Crystal & Space group & Case & Method & Remark & Result \\
\hline
LaYSc2O6 & P4/mmm & - & SCAN & - & hole eff. mass (directional harmonic avg.) 0.726 m_e \\
C4H4AlI3N2 & #2 & - & HSE06+D3(BJ) & doubtful & hole eff. mass (directional harmonic avg.) 2.102 m_e \\
Sr4Li4AsPBi2 & P-6m2 & - & optB88-vdW & - & hole eff. mass (directional harmonic avg.) 0.206 m_e \\
C5H12Cl2N2Pd & P212121 & at 1.5 GPa & r²SCAN & doubtful & hole eff. mass (directional harmonic avg.) 4.591 m_e \\
C14H22CuN4 & #2 & at p = 1 GPa & HSE06+D3(BJ) & doubtful: the cell isn't fully relaxed & hole eff. mass (directional harmonic avg.) 7.836 m_e; highest spin magnetic moment among all atomic sites 0.687 μB \\
Li4CdN2 & #12 & biaxially strained by +2.4% in the (0001) plane & LDA & - & hole eff. mass (directional harmonic avg.) 1.171 m_e; energy difference ΔE with respect to the unstrained lattice 5.494 meV atom⁻¹; average of the two in-plane principal stresses (tension taken as positive) 3.316 GPa \\
ZnSiO3 & #167 & - & PBEsol & - & hole eff. mass (directional harmonic avg.) 2.028 m_e \\
Al4PAs3 & #38 & - & rSCAN & - & hole eff. mass (directional harmonic avg.) 0.283 m_e \\
NaSbO3 & #63 & uniaxial [010] strain of -2% & optB88-vdW & - & hole eff. mass (directional harmonic avg.) 1.558 m_e \\
Ba5Se4Te & #87 & - & PBEsol & - & hole eff. mass (directional harmonic avg.) 0.421 m_e \\
ScOI & C2/m & -2% biaxial strain in the (100) plane & rVV10 & - & hole eff. mass (directional harmonic avg.) 0.672 m_e; energy difference ΔE with respect to the unstrained lattice 8.799 meV atom⁻¹; average of the two in-plane principal stresses (tension taken as positive) -3.218 GPa \\
La3Au3Bi2AsH3 & #146 & - & PBEsol & - & hole eff. mass (directional harmonic avg.) 0.188 m_e; Voigt–Reuss–Hill shear modulus 39.38 GPa; Young's modulus (Voigt–Reuss–Hill average) 100.8 GPa; C11 154.1 GPa; C12 58.42 GPa \\
HfSnPtS6 & #162 & - & r2SCAN+rVV10 & - & hole eff. mass (directional harmonic avg.) 1.187 m_e; energy relative to the ordered P312 structure -40.63 meV atom⁻¹ \\
PbBi2O6 & #162 & - & WC & - & hole eff. mass (directional harmonic avg.) 0.603 m_e \\
C18H10Se4 & P-1 & - & r2SCAN+D3(BJ) & - & hole eff. mass (directional harmonic avg.) 0.650 m_e \\
BTe & #42 & applied [010]–[100] shear of +3.38% & rev-vdW-DF2 & doubtful & hole eff. mass (directional harmonic avg.) 0.285 m_e \\